DFT results

According to PET-OMAD-S (machine-learned potential), AgCd<sub>2</sub>CCl [Imma] (chemically ordered, Ima2) has a ΔH<sub>f</sub> of 0.30 eV atom⁻¹.